Task: estimate the rev-vdW-DF2//r2SCAN+rVV10 result for the ligand transfer F* + TiCl4 → Cl* + TiFCl3, which hands Cl to the added Zn atom (originally bonded to 5 F) on ZnF2(110) with one added ZnF2 unit (1.65 nm² cell) (remark: not checked against measurements).
Answer: energy of the deepest minimum found relative to the separated reactants -1.63 eV

Q: What does PBE0-D3(BJ)/SMD//B3LYP-D4 give for the cleavage of the Si–C bond in SiF3-CH2SiH3 (model cluster for SiC or SiCO) by aqueous NH2O⁻ (3 added explicit waters, c(etchant) = 1 mol/L, along the associative path) (remark: this method missed its lab check; the change with temperature is unreliable)?
A: The log10 of the Eyring rate constant per bond (s⁻¹) at 80 °C and 1 M etchant is -7.6.

Q: What does optB86b-vdW on r2SCAN geometries give for Os solute in tantalum disilicide (#180) (chemical potentials bounded by the elemental phases or spontaneous vacancy formation, competing compounds not considered) (remark: not checked against measurements)?
A: The equilibrium E_a for interstitial diffusion from the ground-state site, Ta-rich is 4.18 eV and the equilibrium E_a for interstitial diffusion from the ground-state site, Si-rich is 5.48 eV.

Task: estimate the DFT (r2SCAN) result for an O atom (bonded to 3 Ga; 2.65 Å from the defect) at an O vacancy holding two H (charge 0; as two H on metals; the missing O was bonded to 3 Ga; nearest metals Ga at 1.6 Å, Ga at 2.0 Å, Ga at 2.1 Å, Ga at 3.0 Å and Ga at 3.6 Å) in amorphous Ga2O3 (remark: such values missed their lab check; a learned potential made the glass).
Answer: ¹⁷O quadrupole coupling C_Q (eQV_zz/h) 6.00 MHz and EFG asymmetry parameter η 0.53